Computed values

With scalar-relativistic r2SCAN, we obtain for a pair of neutral N and Xe atoms in vacuum (lowest-energy electronic state found) an energy gap between the two lowest electronic configurations found at 0.9 Å of 0.05 eV, an energy gap between the two lowest electronic configurations found at 2 Å of 0.36 eV and an energy gap between the two lowest electronic configurations found at 2.2 Å of 0.69 eV.

Calculations on a freestanding HfO₂ membrane with (100) faces and 6 cation layers, derived from the antipolar orthorhombic Pbca polymorph (indexed with a = 10.0 Å, b = 5.2 Å, c = 5.0 Å, coverage of 2 HF per 26 Å² on each surface) with one-shot HSE06 on r2SCAN+rVV10 orbitals and geometries (remark: not checked against measurements; sensitive to the arrangement of H; the k-mesh can miss a band edge) yield an average ionization potential of the two surfaces of 8.89 eV, an Eea averaged over the two sides of 2.56 eV and a calculated energy gap (counting any surface states) of 6.3 eV.

Calculations on an isolated pair of neutral Sc and Ta atoms (lowest electronic state found, relative to the separate atoms) with scalar-relativistic r2SCAN (remark: not checked against measurements) yield an interaction energy at a separation of 0.7 Å of 620.4 eV, an interaction energy at a separation of 0.8 Å of 364.2 eV and an interaction energy at a separation of 0.9 Å of 217.9 eV.

With HSE06 on r2SCAN geometries, we obtain for an O atom (of a hydroxyl; neighbours In at 2.18 Å (which has 5 O), In at 2.19 Å (5 O); H at 0.982 Å; 0.98 Å from the defect) at interstitial H (charge +1; as a hydroxyl; nearest metals In at 2.6 Å, In at 2.6 Å, In at 3.0 Å, In at 3.1 Å and In at 3.2 Å) in amorphous indium gallium zinc oxide with an atomic ratio of In:Ga:Zn = 10:1:1 (remark: such values missed their lab check; a learned potential made the glass; includes a lasting rearrangement of the glass; the sign means little, as η is near 1) a ¹⁷O quadrupole coupling C_Q (eQV_zz/h) of 5.85 MHz and a quadrupole asymmetry parameter η of 0.78.

With optB88-vdW//rev-vdW-DF2, we obtain for W(CH₃)₅(a) → W(CH₃)₄(a) + CH₃(a) on the tungsten (110) surface (remark: the same calculation in rev-vdW-DF2 missed its lab check; no saddle, as the path falls straight to the products) an energy barrier of the proposed pathway from the adsorbed reactant of 0.04 eV.

With r2SCAN+rVV10, we obtain for Ge-doped monoclinic Hf₀.₅Zr₀.₅O₂ (P21/c) with 6.25% of cation sites substituted (coherent with the (111) plane of the polar phase at -2% biaxial strain, in its own most stable orientation, one SQS supercell (Hf₁₅Zr₁₅Ge₂O₆₄)) (remark: not checked against measurements; the monoclinic phase is strongly distorted) a relative energy (polar Pca2_1 film = 0) of -24.7 meV per formula unit.

With r2SCAN+SOC + Boltzmann transport with a constant relaxation time, we obtain for Y₃Tl₅ (space group Cmcm, orthorhombic) (r2SCAN-relaxed structure, b < a < c) (remark: the same calculation in r2SCAN missed its lab check on Hall coefficients for a constant mean free path; a component's sign depends on the scattering that is assumed) a low-field Hall coefficient R0 for H ∥ a at T = 295 K of -0.155 ×10⁻¹⁰ m³/C, an ordinary low-field Hall coefficient RH for B ∥ b at 295 K (negative for electrons) of -5.94 ×10⁻¹⁰ m³/C, a low-field ordinary Hall coefficient RH at 295 K for B ∥ c of -3.75 ×10⁻¹⁰ m³/C and a low-field ordinary Hall constant at 295 K, averaged over field directions (positive if hole-like) of -3.28 ×10⁻¹⁰ m³/C.

With HSE, we obtain for C on the O site in α-Al₂O₃ (space group R3̄c, rhombohedral) a minimum C–O interatomic distance in charge state +4 of 1.31 Å, a C dopant offset from the lattice site at q = +4 of 1.39 Å, a minimum C–Al interatomic distance in charge state 0 of 1.94 Å, a C dopant offset from the lattice site at q = 0 of 0.10 Å, a minimum C–Al interatomic distance in charge state -2 of 1.82 Å and a C dopant offset from the lattice site at q = -2 of 0.01 Å.